Simulation summary

- tetragonal BaBi3O4SeCl (space group P4/nmm, no. 129): Meep, on r2SCAN with the gap of HSE06 wire grid's extinction ratio at 248 nm 32.5 dB, wire grid's transmittance at 248 nm 44 %